| crystal | space group | system | experimental value | theory | result |
|---|---|---|---|---|---|
| NbMoCr2Al2C2 | #156 | - | - | LDA | enthalpy of formation -0.28 eV per atom |
| cubic BTO | #221 | [001], [110] shear strain component = +2.25% | unstrained BaTiO3 (P4mm): electron mass 6.5 m_e | vdW-DF-cx | electron effective mass 0.56 m₀ |